Calculated properties

crystal	symmetry	system	method	result
LaYBi2	R-3m	+0.5% biaxial strain in the (10-10) plane	GGA-PBEsol	density of states N(E) averaged over approximately EF ± 0.2 eV 0.163 states/eV per atom; Fermi velocity averaged over the Fermi surface 6.000 10⁵ m/s; strain energy 0.421 meV per atom; average of the two in-plane principal stresses (tension taken as positive) 0.417 GPa
Sc3Pd2Ag	P4/mmm	-	SG4	density of states N(E) averaged over approximately EF ± 0.2 eV 0.742 states/eV per atom
Nb2Al3	Fdd2	-	HISS+SOC	density of states N(E) averaged over approximately EF ± 0.2 eV 0.439 states/eV per atom
Nb₅Fe	P4/mmm, #123	-0.8% biaxial strain in the (001) plane	TASK	density of states N(E) averaged over approximately EF ± 0.2 eV 0.902 states/eV per atom; spin polarization near the Fermi level 10.52 %; largest local spin magnetic moment μ_spin 2.535 μB
KAg2SbSe4	I-42m	-1% biaxial strain in the (100) plane	LDA	density of states N(E) averaged over approximately EF ± 0.2 eV 0.027 states/eV per atom
Ba₂Cd₂In	Immm, #71	-	HSEsol	density of states N(E) averaged over approximately EF ± 0.2 eV 0.648 states/eV per atom
Pd₂PtAl	P4/mmm, #123	-	HSE	density of states N(E) averaged over approximately EF ± 0.2 eV 0.322 states/eV per atom; Fermi velocity averaged over the Fermi surface 8.871 10⁵ m/s; GH 61.44 GPa; Hill-averaged Young's modulus 166.7 GPa; elastic stiffness constant C11 264.6 GPa; elastic stiffness constant C12 139.7 GPa
Rh2PtCoAl4	R-3m	-	r2SCAN+SOC	density of states N(E) averaged over approximately EF ± 0.2 eV 0.213 states/eV per atom; largest local spin magnetic moment μ_spin 1.323 μB; maximum absolute m_orb over all atomic sites 0.044 μB
full-Heusler CrCo₂Al	-	+2% biaxial strain in the (001) plane, other dimensions held	GGA-PBEsol	density of states N(E) averaged over approximately EF ± 0.2 eV 1.028 states/eV per atom; Fermi velocity averaged over the Fermi surface 1.217 10⁵ m/s; spin polarization near the Fermi level 98.65 %; largest local spin magnetic moment μ_spin 1.496 μB; strain energy 12.77 meV per atom; average of the two in-plane principal stresses (tension taken as positive) 8.666 GPa
Si₇C	P4̄m2, #115	-0.8% biaxial strain in the (110) plane	GGA-PBEsol	density of states N(E) averaged over approximately EF ± 0.2 eV 0.061 states/eV per atom; strain energy 1.372 meV per atom; average of the two in-plane principal stresses (tension taken as positive) -1.582 GPa
Ca₂N₂F	C2/c, #15	+2% biaxial strain in the (001) plane	HSE	density of states N(E) averaged over approximately EF ± 0.2 eV 0.149 states/eV per atom; strain energy 4.250 meV per atom; average of the two in-plane principal stresses (tension taken as positive) 2.227 GPa
AuIn2	Fm-3m	+1.6% uniaxial strain along [111]	r²SCAN	density of states N(E) averaged over approximately EF ± 0.2 eV 0.334 states/eV per atom; Fermi velocity averaged over the Fermi surface 11.93 10⁵ m/s; uniaxial stress σ (positive in tension) 0.639 GPa
AgCu2AsTe4	I-42m	+0.8% biaxial strain in the (001) plane	r2SCAN+D3(BJ)	density of states N(E) averaged over approximately EF ± 0.2 eV 0.183 states/eV per atom; strain energy 0.555 meV per atom; average of the two in-plane principal stresses (tension taken as positive) 0.434 GPa
SbBPAs	Pmm2	-	LDA	density of states N(E) averaged over approximately EF ± 0.2 eV 0.211 states/eV per atom; Fermi velocity averaged over the Fermi surface 7.573 10⁵ m/s
TaW₅	Cmmm, #65	-	LDA	density of states N(E) averaged over approximately EF ± 0.2 eV 0.376 states/eV per atom; GH 146.0 GPa; Hill-averaged Young's modulus 380.9 GPa; Poisson's ratio (Hill) 0.304; longitudinal wave speed cL in a polycrystal 5.167 km s⁻¹; speed of sound (shear waves, polycrystal) 2.740 km s⁻¹
MnPd₂PtO₆	Cmmm, #65	+1.5% biaxial strain in the (001) plane, other dimensions held	GGA-PBEsol	density of states N(E) averaged over approximately EF ± 0.2 eV 0.430 states/eV per atom; spin polarization near the Fermi level -42.09 %; largest local spin magnetic moment μ_spin 3.377 μB